Calculated properties

Task: estimate the PBEsol result for the (11-20) surface of MgZnO2 in R-3m (7.6 Å film) (remark: doubtful: it includes the strain energy of another functional's geometry).
Answer: surface energy 2.21 J/m²

Q: What does rSCAN give for a sheet of WSSe in P-3m1, #164 (layer count 3) (remark: doubtful)?
A: The ionization potential is 5.43 eV.

Q: What does LDA give for a (100) film of nickel monogermanide (thickness ≈ 8 Å)?
A: The work function is 4.88 eV.

Task: estimate the r²SCAN result for ordered AlP0.75As0.25 in R3m, #160.
Answer: mean electron mass 0.32 electron masses

Q: What does MACE-MPA-0+D3(BJ) (machine-learned potential) give for Bi2TeSSe in Pm, #6?
A: The energy of formation is -0.36 eV per atom.

Task: estimate the PBEsol result for PtAu in R-3m, #166.
Answer: lattice constant a 2.808 Å, lattice constant c 13.99 Å, density 20.45 g/cm³, mean distance to the nearest neighbour 2.808 Å and shortest distance between two atoms 2.808 Å

Q: What does RPBE give for SrCdSnH2 (11-20) in P3m1, #156 (7.1 Å thick layer)?
A: The electron affinity is 3.18 eV.

Q: What does HSE06 give for silicon(IV) oxide in I-4m2, #119?
A: The calculated widest gap near the Fermi level is 7.382 eV and the calculated gap between filled and empty levels is 7.382 eV.
As measured, SiO2 (amorphous) has a band gap of 9.1 eV.

Q: What does SevenNet-l3i5 (machine-learned potential) give for copper substituting for zinc (Cu_Zn) in ordered Mg0.5Zn0.5Se in R-3m, #166 (1/7 substitution)?
A: The substitution energy is 1.14 eV.

Task: estimate the HSE06+D3(BJ)-ATM result for Ruddlesden–Popper LiLaTiO4 (100) (7.5 Å thick layer).
Answer: ionization potential 6.05 eV

Task: estimate the PBEsol result for a neutral vacant oxygen site (Va_O) in CsInO2 in P63/mmc, #194 (32 atoms per supercell).
Answer: mean outward shift of the defect site's first shell of neighbours -0.004 Å and largest shift of a host atom 0.046 Å

Task: estimate the rVV10 result for lutetium monotelluride (11-20) in P63/mmc, #194 (10.0 Å thick layer).
Answer: density of states within about 0.2 eV of the Fermi level 0.700 states/eV per atom

Task: estimate the PET-OMat-S (machine-learned potential) result for Pb substituting for Al (site 1 of 2) in GaAl5N6 in P31m (1 in 15).
Answer: substitution energy 6.30 eV

Task: estimate the LDA result for CoPd3Ni2 (100) in C2/m, #12 (19.2 Å thick layer).
Answer: work function 5.40 eV

Q: What does PET-OMat-S (machine-learned potential) give for gallium substituting for cadmium (Ga_Cd) (site 6 of 6) in Cd3SSeTe in P3m1, #156 (1/18 substitution)?
A: The substitution energy is 0.74 eV.

Task: estimate the r²SCAN result for a sheet of Mg2Sb2Se3S3 (remark: doubtful).
Answer: electron affinity 4.87 eV

Task: estimate the MACE-MPA-0 (machine-learned potential) result for Li8Cd4SnPd3 in Pm-3m.
Answer: bulk modulus 43 GPa

Q: What does r2SCANh give for tin substituting for arsenic (Sn_As) (next to 4 Al) in ordered In0.5Al0.5As0.5Sb0.5 in P3m1, #156 (Sn doping level: 11.1%)?
A: The calculated widest gap near the Fermi level is 0.477 eV and the calculated gap between filled and empty levels is 0.000 eV.

Task: estimate the r²SCAN result for beta-tungsten diphosphide (010) (11.1 Å thick layer) (remark: doubtful: it includes the strain energy of another functional's geometry).
Answer: surface energy 1.54 J/m²

Q: What does LDA give for ordered Ba0.5Sr0.25Ca0.25TiO3 in I4/mmm, #139 (remark: doubtful: the cell and its end members may not have kept one structure)?
A: The energy of mixing from BaSrTi2O6 and BaCaTi2O6 in the P4/mmm structure is 0.928 meV/atom.

Task: estimate the PBE result for CaZnF4 in I41/a.
Answer: lattice constant a 5.339 Å and lattice constant c 11.21 Å
In experiments on CaZnF4 (I41/a), a = 5.279, c = 11.021 Å (scheelite).

Q: What does PBE give for rhenium monosilicide (001) in P213, #198 (4.8 Å thick layer)?
A: The density of states within about 0.2 eV of the Fermi level is 0.672 states/eV per atom.

Q: What does rSCAN give for sulfur substituting for boron (S_B) in dinickel boride in I4/mcm, #140 (S doping level: 25%)?
A: The density of states within about 0.4 eV of the Fermi level is 0.434 states/eV per atom.

Q: What does LDA give for LaYTa2O8 in P2, #3?
A: The volume is 12.5 Å³ per atom.

Task: estimate the LDA result for the (100) surface of In3Al2As5 in Imm2 (6.3 Å film).
Answer: electron affinity 4.92 eV

Task: estimate the r²SCAN result for a neutral vacant nitrogen site (Va_N) (next to 3 Nb and 3 Ta) in HfTa2Nb3N6 in Pm, #6 (24 atoms per supercell).
Answer: density of states within about 0.4 eV of the Fermi level 0.287 states/eV per atom

Q: What does PBE give for TaVTe5Se3 in P1?
A: The mean distance from Se to its 5 nearest neighbours is 2.864 Å.

Q: What does PBE give for a neutral Ga interstitial in InGaAl2N4 in Cm (32-atom cell, from the pure elements)?
A: The defect formation energy is 6.39 eV.

Q: What does PBEsol give for In2GaAs2Sb (11-20) in P3m1, #156 (4.3 Å thick layer)?
A: The mean distance to the nearest neighbour is 2.544 Å, the distance between the film's outermost nuclei is 3.205 Å and the shortest distance between two atoms is 2.419 Å.

Task: estimate the PBEsol result for a neutral Ge-on-Si antisite (site 1 of 7) in Ge5Si7 in P3m1 (36-atom cell, Ge-rich).
Answer: defect formation energy 0.07 eV

Task: estimate the PET-OMat-S (machine-learned potential) result for tantalum substituting for titanium (Ta_Ti) in Mg2TiGeO6 in R3, #146 (1/4 substitution).
Answer: substitution energy 0.66 eV

Q: What does PBEsol give for potassium substituting for strontium (K_Sr) in SrPd2PAs in P4mm, #99 (K doping level: 25%)?
A: The density of states within about 0.4 eV of the Fermi level is 0.415 states/eV per atom.